Relaxed structures from a DFT study of Al3Sc (Pm-3m); L12 structure, in compression along [111]

They can include metastable forms, forms that only their symmetry keeps from distorting, and reference structures, such as a clean host or a free molecule. Many lattices were held, and may come from another functional.

The crystal (Al3Sc), relaxed in r2SCAN with its compressive strain held at 0.8% and its other strains free:
{"group": "R-3m", "cell": {"a": 5.781, "c": 7.015}, "sites": [["Al", "9e", 0, 0.5, 0], ["Sc", "3a", 0, 0, 0]]}

The crystal (Al3Sc), relaxed in r2SCAN with its compressive strain held at 2% and its other strains free:
{"group": "R-3m", "cell": {"a": 5.793, "c": 6.93}, "sites": [["Al", "9e", 0, 0.5, 0], ["Sc", "3a", 0, 0, 0]]}

The crystal (Al3Sc), relaxed in r2SCAN with its compressive strain held at 4% and its other strains free:
{"group": "R-3m", "cell": {"a": 5.816, "c": 6.789}, "sites": [["Al", "9e", 0, 0.5, 0], ["Sc", "3a", 0, 0, 0]]}

The crystal (Al3Sc), relaxed in r2SCAN with its compressive strain held at 6% and its other strains free:
{"group": "R-3m", "cell": {"a": 5.848, "c": 6.647}, "sites": [["Al", "9e", 0, 0.5, 0], ["Sc", "3a", 0, 0, 0]]}

The crystal (Al3Sc), relaxed in r2SCAN with its compressive strain held at 8% and its other strains free:
{"group": "R-3m", "cell": {"a": 5.883, "c": 6.506}, "sites": [["Al", "9e", 0, 0.5, 0], ["Sc", "3a", 0, 0, 0]]}

The crystal (Al3Sc), relaxed in r2SCAN with its compressive strain held at 10% and its other strains free:
{"group": "R-3m", "cell": {"a": 5.916, "c": 6.364}, "sites": [["Al", "9e", 0, 0.5, 0], ["Sc", "3a", 0, 0, 0]]}

The crystal (Al3Sc), relaxed in r2SCAN with its compressive strain held at 12% and its other strains free:
{"group": "R-3m", "cell": {"a": 5.957, "c": 6.223}, "sites": [["Al", "9e", 0, 0.5, 0], ["Sc", "3a", 0, 0, 0]]}

The crystal (Al3Sc), relaxed in r2SCAN with its compressive strain held at 14% and its other strains free:
{"group": "R-3m", "cell": {"a": 6.018, "c": 6.082}, "sites": [["Al", "9e", 0, 0.5, 0], ["Sc", "3a", 0, 0, 0]]}

The crystal (Al3Sc), relaxed in r2SCAN with its compressive strain held at 16% and its other strains free:
{"group": "R-3m", "cell": {"a": 6.099, "c": 5.94}, "sites": [["Al", "9e", 0, 0.5, 0], ["Sc", "3a", 0, 0, 0]]}

The crystal (Al3Sc), relaxed in r2SCAN with its compressive strain held at 18% and its other strains free:
{"group": "R-3m", "cell": {"a": 6.2, "c": 5.799}, "sites": [["Al", "9e", 0, 0.5, 0], ["Sc", "3a", 0, 0, 0]]}

The crystal (Al3Sc), relaxed in r2SCAN with its compressive strain held at 20% and its other strains free:
{"group": "R-3m", "cell": {"a": 6.313, "c": 5.657}, "sites": [["Al", "9e", 0, 0.5, 0], ["Sc", "3a", 0, 0, 0]]}

The crystal (Al3Sc), relaxed in r2SCAN with its compressive strain held at 22% and its other strains free:
{"group": "R-3m", "cell": {"a": 6.529, "c": 5.516}, "sites": [["Al", "9e", 0, 0.5, 0], ["Sc", "3a", 0, 0, 0]]}

The crystal (Al3Sc), relaxed in r2SCAN with its compressive strain held at 19% and its other strains free:
{"group": "R-3m", "cell": {"a": 6.248, "c": 5.728}, "sites": [["Al", "9e", 0, 0.5, 0], ["Sc", "3a", 0, 0, 0]]}

The crystal (Al3Sc), relaxed in PBEsol with its compressive strain held at 0.8% and its other strains free:
{"group": "R-3m", "cell": {"a": 5.768, "c": 6.998}, "sites": [["Al", "9e", 0, 0.5, 0], ["Sc", "3a", 0, 0, 0]]}

The crystal (Al3Sc), relaxed in PBEsol with its compressive strain held at 2% and its other strains free:
{"group": "R-3m", "cell": {"a": 5.78, "c": 6.913}, "sites": [["Al", "9e", 0, 0.5, 0], ["Sc", "3a", 0, 0, 0]]}

The crystal (Al3Sc), relaxed in PBEsol with its compressive strain held at 4% and its other strains free:
{"group": "R-3m", "cell": {"a": 5.806, "c": 6.772}, "sites": [["Al", "9e", 0, 0.5, 0], ["Sc", "3a", 0, 0, 0]]}

The crystal (Al3Sc), relaxed in PBEsol with its compressive strain held at 6% and its other strains free:
{"group": "R-3m", "cell": {"a": 5.839, "c": 6.631}, "sites": [["Al", "9e", 0, 0.5, 0], ["Sc", "3a", 0, 0, 0]]}

The crystal (Al3Sc), relaxed in PBEsol with its compressive strain held at 8% and its other strains free:
{"group": "R-3m", "cell": {"a": 5.875, "c": 6.49}, "sites": [["Al", "9e", 0, 0.5, 0], ["Sc", "3a", 0, 0, 0]]}

The crystal (Al3Sc), relaxed in PBEsol with its compressive strain held at 10% and its other strains free:
{"group": "R-3m", "cell": {"a": 5.91, "c": 6.349}, "sites": [["Al", "9e", 0, 0.5, 0], ["Sc", "3a", 0, 0, 0]]}

The crystal (Al3Sc), relaxed in PBEsol with its compressive strain held at 12% and its other strains free:
{"group": "R-3m", "cell": {"a": 5.953, "c": 6.207}, "sites": [["Al", "9e", 0, 0.5, 0], ["Sc", "3a", 0, 0, 0]]}

The crystal (Al3Sc), relaxed in PBEsol with its compressive strain held at 14% and its other strains free:
{"group": "R-3m", "cell": {"a": 6.018, "c": 6.066}, "sites": [["Al", "9e", 0, 0.5, 0], ["Sc", "3a", 0, 0, 0]]}

The crystal (Al3Sc), relaxed in PBEsol with its compressive strain held at 16% and its other strains free:
{"group": "R-3m", "cell": {"a": 6.104, "c": 5.925}, "sites": [["Al", "9e", 0, 0.5, 0], ["Sc", "3a", 0, 0, 0]]}

The crystal (Al3Sc), relaxed in PBEsol with its compressive strain held at 18% and its other strains free:
{"group": "R-3m", "cell": {"a": 6.204, "c": 5.784}, "sites": [["Al", "9e", 0, 0.5, 0], ["Sc", "3a", 0, 0, 0]]}

The crystal (Al3Sc), relaxed in PBEsol with its compressive strain held at 20% and its other strains free:
{"group": "R-3m", "cell": {"a": 6.323, "c": 5.643}, "sites": [["Al", "9e", 0, 0.5, 0], ["Sc", "3a", 0, 0, 0]]}

The crystal (Al3Sc), relaxed in PBEsol with its compressive strain held at 22% and its other strains free:
{"group": "R-3m", "cell": {"a": 6.522, "c": 5.502}, "sites": [["Al", "9e", 0, 0.5, 0], ["Sc", "3a", 0, 0, 0]]}

The crystal (Al3Sc), relaxed in PBEsol with its compressive strain held at 19% and its other strains free:
{"group": "R-3m", "cell": {"a": 6.254, "c": 5.714}, "sites": [["Al", "9e", 0, 0.5, 0], ["Sc", "3a", 0, 0, 0]]}

The crystal (Al3Sc), relaxed in RPBE with its compressive strain held at 0.8% and its other strains free:
{"group": "R-3m", "cell": {"a": 5.857, "c": 7.106}, "sites": [["Al", "9e", 0, 0.5, 0], ["Sc", "3a", 0, 0, 0]]}

The crystal (Al3Sc), relaxed in RPBE with its compressive strain held at 2% and its other strains free:
{"group": "R-3m", "cell": {"a": 5.87, "c": 7.02}, "sites": [["Al", "9e", 0, 0.5, 0], ["Sc", "3a", 0, 0, 0]]}

The crystal (Al3Sc), relaxed in RPBE with its compressive strain held at 4% and its other strains free:
{"group": "R-3m", "cell": {"a": 5.898, "c": 6.877}, "sites": [["Al", "9e", 0, 0.5, 0], ["Sc", "3a", 0, 0, 0]]}

The crystal (Al3Sc), relaxed in RPBE with its compressive strain held at 6% and its other strains free:
{"group": "R-3m", "cell": {"a": 5.933, "c": 6.734}, "sites": [["Al", "9e", 0, 0.5, 0], ["Sc", "3a", 0, 0, 0]]}

The crystal (Al3Sc), relaxed in RPBE with its compressive strain held at 8% and its other strains free:
{"group": "R-3m", "cell": {"a": 5.971, "c": 6.59}, "sites": [["Al", "9e", 0, 0.5, 0], ["Sc", "3a", 0, 0, 0]]}

The crystal (Al3Sc), relaxed in RPBE with its compressive strain held at 10% and its other strains free:
{"group": "R-3m", "cell": {"a": 6.007, "c": 6.447}, "sites": [["Al", "9e", 0, 0.5, 0], ["Sc", "3a", 0, 0, 0]]}

The crystal (Al3Sc), relaxed in RPBE with its compressive strain held at 12% and its other strains free:
{"group": "R-3m", "cell": {"a": 6.052, "c": 6.304}, "sites": [["Al", "9e", 0, 0.5, 0], ["Sc", "3a", 0, 0, 0]]}

The crystal (Al3Sc), relaxed in RPBE with its compressive strain held at 14% and its other strains free:
{"group": "R-3m", "cell": {"a": 6.123, "c": 6.16}, "sites": [["Al", "9e", 0, 0.5, 0], ["Sc", "3a", 0, 0, 0]]}

The crystal (Al3Sc), relaxed in RPBE with its compressive strain held at 16% and its other strains free:
{"group": "R-3m", "cell": {"a": 6.223, "c": 6.017}, "sites": [["Al", "9e", 0, 0.5, 0], ["Sc", "3a", 0, 0, 0]]}

The crystal (Al3Sc), relaxed in RPBE with its compressive strain held at 18% and its other strains free:
{"group": "R-3m", "cell": {"a": 6.32, "c": 5.874}, "sites": [["Al", "9e", 0, 0.5, 0], ["Sc", "3a", 0, 0, 0]]}

The crystal (Al3Sc), relaxed in RPBE with its compressive strain held at 20% and its other strains free:
{"group": "R-3m", "cell": {"a": 6.437, "c": 5.731}, "sites": [["Al", "9e", 0, 0.5, 0], ["Sc", "3a", 0, 0, 0]]}

The crystal (Al3Sc), relaxed in RPBE with its compressive strain held at 22% and its other strains free:
{"group": "R-3m", "cell": {"a": 6.65, "c": 5.587}, "sites": [["Al", "9e", 0, 0.5, 0], ["Sc", "3a", 0, 0, 0]]}

The crystal (Al3Sc), relaxed in RPBE with its compressive strain held at 19% and its other strains free:
{"group": "R-3m", "cell": {"a": 6.369, "c": 5.802}, "sites": [["Al", "9e", 0, 0.5, 0], ["Sc", "3a", 0, 0, 0]]}
